Simulation summary

| Compound | System | Method | Remark | ¹¹⁵In NQCC (C_Q) [MHz] |
|---|---|---|---|---|
| amorphous InGaZnO4 | In atom (bonded to 5 O and 1 H; to 6 O without the defect; 2.15 Å from the defect) at an O vacancy holding one H (charge -1; as H on metal; the missing O was bonded to 3 In and 1 Zn; nearest metals Zn at 1.7 Å, In at 2.0 Å, In at 2.3 Å, In at 2.3 Å and Zn at 3.0 Å) | LAK on r2SCAN geometries | such values missed their lab check, which had only other elements; a learned potential made the glass; it may ionize in a larger cell; metals trap two of the electrons, and in HSE06 such forms are almost never as stable as charge +1 | 219 |